DFT results

Formula & Space group & Case & Theory & Remark & Result \\
\hline
AlN (aluminum nitride) & - & Hf incorporated on the Al sublattice complexed with a N vacancy defect, M$_{tot}$ = 1 μ_B at q = +3, M$_{tot}$ = 0 μ_B at q = +2 & HSE06 & the pair isn't bound at some charges; such energies were too low in their lab check & vertical photoluminescence energy for electron capture at charge +3 4.05 eV; vertical excitation energy from the VBM to the defect level, initial charge state +3 1.54 eV \\
GaN (gallium nitride) & - & F incorporated on the N sublattice complexed with Ge incorporated on the Ga sublattice, M$_{tot}$ = 1 μ_B at q = +2, M$_{tot}$ = 0 μ_B at q = +1 & HSE06 & one charge is never the lowest (negative U); the pair isn't bound at some charges; such energies were too low in their lab check & vertical photoluminescence energy for electron capture at charge +2 0.79 eV; vertical photoionisation energy for electron release from charge state +1 2.79 eV; vertical photoluminescence energy for hole capture at charge +1 0.43 eV; vertical excitation energy from the VBM to the defect level, initial charge state +2 2.42 eV \\
ZnSe (zinc selenide) & - & Au incorporated on the Zn sublattice, M$_{tot}$ = 2 μ_B at q = +1, M$_{tot}$ = 1 μ_B at q = 0 & r2SCAN & such energies were too low in their lab check & vertical photoluminescence energy for electron capture at charge +1 1.70 eV; vertical excitation energy from the VBM to the defect level, initial charge state +1 0.17 eV \\
BN & F-43m & Cu on B's site, net spin 2 μB at charge 0 and 1 μB at charge -1, in a metastable form at charge 0 & HISS & such values missed their lab check & vertical photoluminescence energy for electron capture at charge 0 4.15 eV; vertical photoionisation energy for electron release from charge state -1 5.00 eV; vertical photoluminescence energy for hole capture at charge -1 1.65 eV; vertical excitation energy from the VBM to the defect level, initial charge state 0 2.50 eV \\